Simulation summary

[optB88-vdW//rev-vdW-DF2] SiH3N(C(CH3)(NCH3))(CH3) adsorbed on Co/Si-terminated CoSi2(110) (remark: the same calculation in rev-vdW-DF2 missed its lab check on binding energies; some starts fell apart, so it may be short-lived): ΔG of adsorption at 200 °C and a pressure of 10 Pa, harmonic adsorbate model = 0.49 eV, ΔG of adsorption at 300 °C and a pressure of 10 Pa, harmonic adsorbate model = 0.81 eV, ΔG of adsorption at 400 °C and a pressure of 10 Pa, harmonic adsorbate model = 1.12 eV
[r2SCAN + harmonic transition-state theory] SiO2 on Si0.5Ge0.5(001) strained to Si, Si dangling bond (backed by two Si and one Ge, a centre of the Pb family) near the interface, 0.9 Å into the Si0.5Ge0.5 from interface 1, total charge 0, reaction: Si-H + H2O → Si-OH + H2 (remark: one path at one site in one model; only H's modes are counted; no tunnelling; not checked against measurements): reverse H/D kinetic isotope effect at 125 °C = 2.2, reverse H/D kinetic isotope effect at 400 °C = 2.1
[DFT (r2SCAN)] diamond (C), substitutional Sn atom neighboring a single vacancy, lowest-energy configuration for each charge state: trace of the relaxation volume tensor for q = -1, E_F at the VBM = 11.0 Å3, relaxation volume of the defect with charge -1, electron chemical potential at the CBM = 10.1 Å3, minimum dE_f/dε over defect orientations for biaxial tensile strain in the (001) plane, q = -1, E_F at the VBM = -578 meV/%, biaxial strain coefficient of the defect formation energy ((001) plane, tensile positive), highest value over all orientations, charge state -1, Fermi energy at the valence-band edge = -537 meV/%, strain derivative of the defect formation energy for uniaxial stress along [110] (tensile strain positive), charge state -1, E_F at the VBM, minimum over defect orientations = -456 meV/%, max. dE_f/dε over orientations (uniaxial stress ∥ [110], tensile ε > 0, q = -1, E_F = E_VBM) = -115 meV/%
[PBEsol ΔSCF on r2SCAN+rVV10 geometries] bare Rh(111), C atom (in C5H7O2; bonded to H and 2 C, and to Rh of the surface) of the adsorbed product of the step Cu(acac)2 → Cu(acac)* + acac*, coverage 1.01 per nm² (remark: its lab check passed, but had no case like this; the product may have lower forms): BE(C 1s) relative to the Fermi edge with single-line experimental calibration = 283.97 eV
[r2SCAN on r2SCAN+rVV10 geometries] a-HfO₂ with F coverage of 6.7 nm⁻², Si atom (bonded to 3 H and Si; one of 2 alike) of intact adsorbed Si2H6, coverage = 0.84/nm2 (remark: one small patch, and a learned potential made the glass; the surface is metastable, as it has a lower form): net Bader charge of the silicon atom in the ground state = 1.94 e, Q_Bader of Si (final state, incl. core-hole charge) = 0.86 e, extra electrons in the adsorbate's Bader volumes with the core hole relative to the ground state (overestimate of charge transfer) = 0.12, range (max − min) of Si 2p3/2 shifts over like atoms in the initial-state approximation = 0.06 eV
[RPBE on r2SCAN geometries] orthorhombic Ni₂Si (space group Pnma), Pd diffusion via vacancies, replacing nickel, paired with a nickel vacancy, b the shortest and c the longest axis (remark: the same calculation in r2SCAN missed its lab check): extrinsic diffusion activation energy (fixed vacancy concentration) = 1.10 eV
[RPBE on r2SCAN geometries] Bi interstitial in a-W₅₀Si₂₀N₃₀, geometry-optimized from the largest cavities, site average (remark: not checked against measurements; a learned potential made the glass): solution energy with respect to elemental bulk Bi = 2.39 eV
[hybrid DFT (HSE06)] cubic Y₂O₃ (space group Ia3̄), diffusion of the Ga(Y)-V(Y) complex, path: the lowest for long-range travel, charge -3 (remark: a rival form or path lies close; not checked against measurements): ΔV_m (> 0 if the migration barrier rises under compression) = 9.5 Å3, lowest slope of migration energy vs. tensile biaxial strain in the (001) plane among hop orientations = -158 meV/%, strain derivative of the migration barrier for biaxial strain in the (001) plane (tensile positive), maximum over orientations = 45 meV/%, (∂E_m/∂ε)_min over orientations, uniaxial stress along [110], tension positive = -89 meV/%, largest (most positive) strain coefficient of the migration energy among orientations, under uniaxial tension along [110] = 125 meV/%
[HSE06 on r2SCAN geometries] amorphous indium gallium zinc oxide with an atomic ratio of In:Ga:Zn = 3:2:1, O atom (bonded to 1 In, 2 Ga and 1 Zn at 1.88 to 2.22 Å), defect-free, melt-quenched sample 4 (remark: such values missed their lab check; a learned potential made the glass): oxygen-17 quadrupolar coupling C_Q = 2.79 MHz
[RPBE//rev-vdW-DF2] step Mo(acac)3* → Mo(CH₃C(O)CC(CH₃)O)(acac)2* + H* on the (110) face of molybdenum precovered by 6.8 NH adsorbates per nm², 1.75 nm² cell, acac: acetylacetonate (remark: the reactant is unbound in this method, so this means little): forward activation barrier from the adsorbed reactant = 0.26 eV
[PBEsol ΔSCF on r2SCAN geometries] hexagonal La₂O₃, Hf substituting for La neighboring Sr substituting for La, charge -2, on the O site with 4 La at 2.37 to 2.45 Å, atom: O with 1 Hf at 2.16 Å, 3 La at 2.59 to 2.79 Å and 1 Sr at 2.88 Å, 2.2 Å from the defect (remark: such values missed their lab check): O 1s core-level shift relative to the same site in the perfect crystal = 0.20 eV, O 1s XPS chemical shift vs. the mean of all oxygen sites in the defect-free crystal = -0.06 eV
[DFT (LDA)] layered hexagonal ZnO alloyed with Li and Sc (4.17% and 4.17% of the cation sublattice, respectively), flat layers imposed, fully relaxed, single Zn₄₄Li₂Sc₂O₄₈ SQS (remark: not checked against measurements): unit-cell parameter a = 3.376 angstrom, cell length c = 4.415 angstrom
[DFT (r2SCAN)] amorphous indium gallium zinc oxide with an atomic ratio of In:Ga:Zn = 1:2:1, Ga atom (bonded to 4 O at 1.83 to 1.84 Å), defect-free, melt-quenched sample 8 (remark: such values missed their lab check; a learned potential made the glass; the sign means little, as η is near 1): C_Q(⁷¹Ga) = -3.4 MHz, quadrupolar asymmetry = 0.98
[ωB97M-V/SMD//B3LYP-D4] aqueous Ge-O scission with HF as the etching species (Ge(OH)₃-OGe(OH)₃ cluster for GeO₂), 1 extra explicit H2O, 1 M etchant, associative mechanism (remark: this method missed its lab check; in ωB97M-V/SMD it lies below a neighboring minimum, so is no barrier from that side): G(TS2) − G(separated reactants) for H transfer at 25 °C = 16.7 kJ/mol
[DFT (r2SCAN)] amorphous indium gallium zinc oxide with an atomic ratio of In:Ga:Zn = 1:3:6, O atom (bonded to 1 Ga and 2 Zn; 2.13 Å from the defect) at an O vacancy (charge +2; the missing O was bonded to 2 Ga and 2 Zn; nearest metals Zn at 2.1 Å, Ga at 2.5 Å, Zn at 2.5 Å, Ga at 3.3 Å and Ga at 3.3 Å) (remark: such values missed their lab check; a learned potential made the glass; includes a lasting rearrangement of the glass): oxygen-17 quadrupolar coupling C_Q = -3.90 MHz, quadrupolar asymmetry = 0.60
[DFT (r2SCAN)] Se-doped InN (P63mc, 1.39% of N sites substituted, 4.5×10²⁰ cm⁻³), periodic neutral impurities, r2SCAN lattice of the undoped host, spin-orbit coupling neglected (remark: not checked against measurements): free-electron-to-donor ratio n/N_D = 1